MgCdSSe [R3m], -1.5% uniaxial strain along [0001] | HSE06 | theoretical band gap E_g 2.24 eV
Na2NiO3 [C2/m, no. 12] | r2SCAN | theoretical band gap E_g 0.94 eV
CdSbI [P2_1/m, no. 11] | HISS | theoretical band gap E_g 0.86 eV
ordered Ge0.5Si0.5O2 [C222_1, no. 20], biaxially strained by +0.5% in the (010) plane | GLLB-SC | theoretical band gap E_g 7.72 eV
MnCoPd2Ni8 [I4mm, no. 107] | PBEsol | theoretical band gap E_g 0.00 eV
Mg2AgAu3Zn10 [Cm] | HSE06 | theoretical band gap E_g 0.00 eV
Pb4HgS5 [I4/mmm, no. 139] | PBEsol | theoretical band gap E_g 0.00 eV
PtCo3Al [Imm2], on the lattice of PtCu3Al | HSE06 | theoretical band gap E_g 0.00 eV
In4GeBi2Te [I-42m, no. 121] | B1WC | theoretical band gap E_g 0.00 eV
Zn4Te3S [Amm2] | PBEsol | theoretical band gap E_g 0.65 eV
ZnAl2O4 spinel, under uniaxial strain of -1% in the [110] direction | HSE06 | theoretical band gap E_g 5.95 eV
KNaMnCl6 [C2, no. 5], spin spiral with a rotation angle of 120° | HSE06 | theoretical band gap E_g 2.56 eV
HfNbTaTiC4 [P-1, no. 2], -2.4% equibiaxial strain in (100), other strain components zero | HSE06 | theoretical band gap E_g 0.00 eV
SrAuAs [P6_3/mmc, no. 194] | vdW-DF3-opt2 | theoretical band gap E_g 0.00 eV
HgSnBi2 [P4/mmm, no. 123] | HSE06 | theoretical band gap E_g 0.00 eV
Cs2TaOBr5 [I4mm, no. 107] | SG4 | theoretical band gap E_g 1.97 eV
Fe5CoRh2 [P4/mmm, no. 123] | HSE06 | theoretical band gap E_g 0.00 eV
Ru4Rh2NiAl7 [C2/m, no. 12], at p = 9 GPa | HISS | theoretical band gap E_g 0.00 eV
wurtzite AlP, -2.25% equibiaxial strain in (0001), other strain components zero | GW (G0W0 from PBEsol) | theoretical band gap E_g 2.68 eV; vs observed: unstrained AlP (zincblende, F-43m): band gap = 2.41 eV (300 K, indirect)
Zn2SnPbW2O12 [P-3, no. 147], fixed Zn2SnGeW2O12 cell | GW (G0W0 from r2SCAN) | theoretical band gap E_g 3.02 eV
PdSn [Pnma], -0.8% uniaxial strain along [010] | SOGGA | theoretical band gap E_g 0.00 eV; vs observed: unstrained PdSn (B31, Pnma): band gap = 0 eV (a metal, no gap)
Nb2IrCo [R-3m, no. 166] | vdW-DF | theoretical band gap E_g 0.00 eV
ordered Zn0.4Hg0.6Te [I-4m2, no. 119], fixed Cd2Hg3Te5 cell | PBEsol | theoretical band gap E_g 0.00 eV
Pb3STe2 [Immm, no. 71], biaxially strained by +3% in the (010) plane | LDA | theoretical band gap E_g 0.40 eV